{"compound": "In2GaAl2As5", "space_group": "Cm, No. 8", "system": "(010) face, film thickness 4.1 Å", "method": "DFT-PBEsol", "mean distance to the nearest neighbour [Å]": 2.446, "distance between the film's outermost nuclei [Å]": 2.853, "shortest distance between two atoms [Å]": 2.400}
{"compound": "PdCoOSe", "space_group": "R3m, No. 160", "system": "(11-20) face, film thickness 6.3 Å", "method": "DFT-PBE", "mean distance to the nearest neighbour [Å]": 1.987, "distance between the film's outermost nuclei [Å]": 5.198, "shortest distance between two atoms [Å]": 1.789}
{"compound": "ScCuS2", "space_group": "P3m1, No. 156", "system": "(11-20) face, film thickness 5.6 Å", "method": "DFT-PBEsol", "mean distance to the nearest neighbour [Å]": 2.284, "distance between the film's outermost nuclei [Å]": 3.936, "shortest distance between two atoms [Å]": 2.188}
{"compound": "TaMo4", "system": "film with its surfaces parallel to the (0001) planes, film thickness ~14 Å, {111}-oriented with respect to the parent cubic axes, Re in place of the outermost Mo", "method": "DFT-PBEsol", "mean distance to the nearest neighbour [Å]": 2.606, "height between the outermost atoms [Å]": 12.00, "distance from a replaced site to the nearest atom of the rest of the film [Å]": 2.401}
{"compound": "rock-salt vanadium(IV) carbide", "system": "(001) face, film thickness 22.6 Å", "method": "DFT-r2SCAN", "mean distance to the nearest neighbour [Å]": 2.037, "distance between the film's outermost nuclei [Å]": 20.82, "shortest distance between two atoms [Å]": 1.923}
{"compound": "Hf2VSe6", "space_group": "C2/m, No. 12", "system": "2D sheet, 1-layer", "method": "PBE+D3(BJ)", "mean distance to the nearest neighbour [Å]": 2.590, "height between the outermost atoms [Å]": 3.248, "lattice constant a [Å]": 3.599, "lattice constant b [Å]": 18.70}
{"compound": "NiRu", "space_group": "P4/mmm, No. 123", "system": "(110) face, film thickness 7.2 Å", "method": "DFT-r2SCAN", "mean distance to the nearest neighbour [Å]": 2.485, "distance between the film's outermost nuclei [Å]": 5.327, "shortest distance between two atoms [Å]": 2.467}
{"compound": "PtAl", "system": "film with its surfaces parallel to the (001) planes, ≈7 Å thick, Al → Ni substitution at the outermost Al sites", "method": "DFT-PBEsol", "mean distance to the nearest neighbour [Å]": 2.508, "height between the outermost atoms [Å]": 5.346, "distance from a replaced site to the nearest atom of the rest of the film [Å]": 2.547}